Computed values

| Formula | Space group | Method | Result |
|---|---|---|---|
| C₁₁H₁₁N₃O₂ | Cc, no. 9 | r²SCAN+rVV10 | number of electrons in occupied 2p states per N atom 3.3; centroid of the occupied N 2p PDOS (E_VBM = 0) -4.54 eV |
| GdYS2F2 | P4mm | r²SCAN | average Gd Bader charge 2.08 e; average Y Bader charge 2.17 e; average S Bader charge -1.29 e; average F Bader charge -0.84 e |
| Ba1 O2 Pb2 Te1 | P2₁/m, no. 11 | r²SCAN+rVV10 | absolute value of the nuclear quadrupole coupling constant of oxygen 3.74 MHz; O NQR frequency ν_NQR (highest line) 1.04 MHz; Te-site Vzz -16.6 ×10²¹ V/m²; quadrupole asymmetry parameter for tellurium 0.28 |
| Ag2 Ba1 O4 Si1 | I222, no. 23 | r²SCAN | incompressibility 92 GPa |
| PdNb4S8 | P63/mmc | r²SCAN | reflectance at a wavelength of 450 nm 40 %; reflectance at a wavelength of 550 nm 35 %; reflectance at a wavelength of 633 nm 29 %; reflectance at a wavelength of 650 nm 28 % |
| Mg2 Pd2 Zn3 | C2/m, no. 12 | r²SCAN | CIE 1976 lightness 81; CIE a* 2; CIELAB b* (+ yellow, − blue) 3; chroma C* 3 |
| C₉H₃Cl₃N₄O₅ | P2₁, no. 4 | r²SCAN+SOC | valence-band spin splitting Δv 0.00 meV; spin splitting ΔCB 0.00 meV |
| Tl2CuPu3O12 | C2/m | r²SCAN | cell volume per atom 16.5 Å3/atom |
| Ge2 Ni9 V1 | P4/mmm, no. 123 | r²SCAN | Im ε_inter at ħω = 3 eV 13; Im ε_inter at ħω = 5 eV 7.2 |
| K4Os2O9 | C2 | r²SCAN | energy above the convex hull 6 meV/atom; cohesion energy 4.54 eV per atom; density 4.44 g cm⁻³; formation energy with SOC -1.530 eV per atom |
| Y2Ru2O7 | Fd-3m | r²SCAN | Y-site Vzz -12.0 ×10²¹ V/m²; quadrupole asymmetry parameter for yttrium 0.07; Ru-site Vzz -15.7 ×10²¹ V/m²; quadrupole asymmetry parameter for ruthenium 0.04; absolute value of the nuclear quadrupole coupling constant of ruthenium 175 MHz; Ru NQR frequency ν_NQR (highest line) 52.5 MHz |
| As1 Co1 Ta2 | Amm2, no. 38 | r²SCAN | plasma frequency 2.82 eV; vF,rms 2.98 ×10⁵ m/s; ρλ 19.7 ×10⁻¹⁶ Ω m²; lowest Drude plasma frequency 2.35 eV; maximum Drude plasma frequency 3.47 eV; resistivity–mean free path product along the best axis 13.3 ×10⁻¹⁶ Ω m² |
| CuMg14NiO16 | Pmmm | r²SCAN | mean combined spin moment of each Cu atom and the polarization it induces 0.86 μ_B; mean combined spin moment of each Ni atom and the polarization it induces 1.86 μ_B |
| Ti3FeRh2 | Cmmm | r²SCAN | optical dielectric constant (real part, 633 nm) 2.7; imaginary permittivity ε″ at 633 nm 24 |
| Ag1 F6 K2 Pb1 | P2₁/c, no. 14 | r²SCAN | number of electrons in occupied 3p states per K atom 6.0; K 3p-band center vs. EF (occupied states) -12.35 eV; number of electrons in occupied 4d states per Ag atom 9.6; Ag 4d-band center vs. EF (occupied states) -1.98 eV; number of electrons in occupied 6s states per Pb atom 1.6; Pb 6s-band center vs. EF (occupied states) -5.83 eV |
| Ce1 I6 Na2 Tl1 | R3, no. 146 | r²SCAN+U | magnetic moment at the Ce site 1.03 μ_B |
| Mg1 Se4 Zn3 | I4̄2m, no. 121 | GW (G₀W₀@r²SCAN) | theoretical min. direct gap 3.14 eV; QP weight at the VBM 0.78; quasiparticle renormalization factor Z at the CBM 0.81; theoretical band gap including spin-orbit coupling 3.02 eV; theoretical smallest direct gap including spin–orbit coupling (SOC) 3.02 eV |
| Ba2 Ca2 F1 Sb2 | I4/mmm, no. 139 | r²SCAN+rVV10 | Ba-site Vzz 7.35 ×10²¹ V/m²; quadrupole asymmetry parameter for barium 0.00; absolute value of the nuclear quadrupole coupling constant of barium 42.0 MHz; Ba NQR frequency ν_NQR (highest line) 21.0 MHz; Ca-site Vzz 2.36 ×10²¹ V/m²; quadrupole asymmetry parameter for calcium 0.07 |
| Cr4 F11 O1 | P1̄, no. 2 | r²SCAN+U | volume magnetization μ0M 0.70 T |
| Al2 Ca2 Zn1 | C2/m, no. 12 | r²SCAN | energy width ΔE of the hyperbolic window 0.00 eV; absorptive part ε2 of the interband dielectric function averaged from 800 to 2500 nm 31 |
| Al2 La3 Ni2 | Pbcm, no. 57 | r²SCAN | plasma frequency 1.80 eV; vF,rms 1.92 ×10⁵ m/s; ρλ 31.2 ×10⁻¹⁶ Ω m²; lowest Drude plasma frequency 1.63 eV; maximum Drude plasma frequency 1.93 eV; resistivity–mean free path product along the best axis 27.5 ×10⁻¹⁶ Ω m² |
| Ge3 Lu3 Ni2 | Cmcm, no. 63 | r²SCAN | incompressibility 112 GPa |
| Nb2VMn5B2 | P4/mbm | r²SCAN | plasma frequency 2.80 eV; vF,rms 2.61 ×10⁵ m/s; ρλ 17.7 ×10⁻¹⁶ Ω m²; lowest Drude plasma frequency 1.94 eV; maximum Drude plasma frequency 3.99 eV; resistivity–mean free path product along the best axis 9.47 ×10⁻¹⁶ Ω m² |
| Fe2 Ir1 Ta1 | P4/mmm, no. 123 | r²SCAN | CIE 1976 lightness 80; CIE a* 0.00; CIELAB b* (+ yellow, − blue) 2; chroma C* 2 |
| BiOF | Pbcm | r²SCAN | number of electrons in occupied 2p states per F atom 5.7; centroid of the occupied F 2p PDOS (E_VBM = 0) -2.64 eV |
| Ta6MnAl | Pm-3 | r²SCAN | CIE 1976 lightness 84; CIE a* 0.00; CIELAB b* (+ yellow, − blue) 5; chroma C* 5 |
| Na2PtBr6 | R-3 | r²SCAN+rVV10 | Na-site Vzz 0.37 ×10²¹ V/m²; quadrupole asymmetry parameter for sodium 0.00; absolute value of the nuclear quadrupole coupling constant of sodium 0.925 MHz; Na NQR frequency ν_NQR (highest line) 0.463 MHz; Br-site Vzz 54.9 ×10²¹ V/m²; quadrupole asymmetry parameter for bromine 0.06 |
| Cu2 Sc2 Zn3 | C2/m, no. 12 | r²SCAN | incompressibility 100 GPa |
| C₈H₇KO₂Se | P2₁/c, no. 14 | r²SCAN+rVV10 | number of electrons in occupied 3p states per K atom 6.0; centroid of the occupied K 3p PDOS (E_VBM = 0) -12.77 eV; number of electrons in occupied 1s states per H atom 0.7; centroid of the occupied H 1s PDOS (E_VBM = 0) -6.16 eV; number of electrons in occupied 2p states per C atom 2.7; centroid of the occupied C 2p PDOS (E_VBM = 0) -5.55 eV |
| Ba2 K2 Np1 O6 | C2/m, no. 12 | r²SCAN+U | K-site Vzz -3.89 ×10²¹ V/m²; quadrupole asymmetry parameter for potassium 0.14; absolute value of the nuclear quadrupole coupling constant of potassium 5.67 MHz; K NQR frequency ν_NQR (highest line) 2.85 MHz; Ba-site Vzz 17.0 ×10²¹ V/m²; quadrupole asymmetry parameter for barium 0.47 |
| Ba2 Cu2 Te5 Th1 | C2/m, no. 12 | r²SCAN+rVV10 | average Ba Bader charge 1.40 e; average Cu Bader charge 0.16 e; average Th Bader charge 2.00 e; average Te Bader charge -1.03 e |
| Al2 Ga2 Mg3 | Immm, no. 71 | r²SCAN | bare Drude plasma energy 8.03 eV; lowest bulk plasmon energy 13.53 eV; plasmonic figure of merit −ε′/ε″ at 633 nm 1.0; solar absorptance of an opaque sample 18 %; luminous transmittance T_lum for a 10 nm thin film 12 %; energy width ΔE of the hyperbolic window 0.00 eV |